r2SCAN+rVV10 gives CaCuSbAs [No. 129] a density of 5.76 g/cm3, a formation energy with respect to competing phases of 78 meV atom⁻¹, an E_coh per atom of 3.68 eV/atom and an electronic density of states at the Fermi level N(E_F) of 0.47 per eV per atom. DFT-r2SCAN gives SrCuSn2Ge [No. 107] a net magnetic moment μ of 0.0 Bohr magnetons per atom. DFT-r2SCAN predicts that GdReH4 [Cmcm] has a highest magnetic moment on any atom of 6.88 Bohr magnetons, a μ_0M_s of 0.00 T and an energetic preference for ferromagnetism over the lowest-lying alternative ordering of -2 meV per magnetic atom. DFT-r2SCAN gives LiBaAlF6 [No. 216] a net magnetic moment μ of 0.0 Bohr magnetons per atom. DFT-r2SCAN gives strontium disulfide [No. 15] a net magnetic moment μ of 0.0 Bohr magnetons per atom. r2SCAN+rVV10 gives BaI4 [No. 8] a formation energy from the elements of -1.2 eV/atom. DFT-r2SCAN predicts that Ca2SF2 [No. 164] has an atomic volume of 17 Å³ per atom. r2SCAN+rVV10 predicts that Cs4OCl2 [No. 139] has a net magnetic moment μ of 0.0 Bohr magnetons per atom. DFT-PBE predicts that BaPt2 [P4332] has a formation energy from the elements of -0.5 eV/atom. r2SCAN with independent particles and HSE06's gap, at long wavelengths gives CsAgSnF6 [No. 149] a long-wavelength birefringence in the independent-particle approximation of 0.008 and a zero-frequency IPA refractive index n(0) of 1.42. DFT-HSE06 gives CuCd2I5 [P21/m] a calculated band gap E_g of 2.5 eV. r2SCAN+rVV10 gives CuSe2Cl [No. 24] a principal EFG component V_zz at Cu of 8.93 10²¹ V/m², an asymmetry parameter of the electric field gradient at the copper site of 0.51, a ⁶³Cu nuclear quadrupole resonance frequency of 24.75 MHz and a quadrupolar coupling constant C_Q of copper-63 of 47.48 MHz. DFT-PBEsol predicts that PtZnGe [No. 131] has a formation energy from the elements of -0.4 eV/atom. HSE06, of the electrons alone, at long wavelengths gives CsAl(CO3)2 [No. 166] an optical birefringence of 0.132 and a real part of the refractive index of 1.569. DFT-HSE06 gives BeAl2S4 [No. 82] an ε_∞ of 4.62, a lowest zone-center optical phonon frequency of 168 cm⁻¹, a frequency of the highest optical mode at the Γ point (LO–TO splitting included) of 598 cm⁻¹ and an average frequency ω_avg of the polar lattice vibrations of 346 cm⁻¹. r2SCAN, harmonic predicts that sodium tetrahydroxidozincate [No. 14] has a high-to-low edge ratio of the lowest-lying vibrational band gap at the r2SCAN level (1 if no gap opens) of 1.11, a highest lattice vibrational frequency from the r2SCAN meta-GGA of 3754 cm⁻¹ and a lowest Γ-point optical phonon frequency (r2SCAN, negative if imaginary) of 76 cm⁻¹.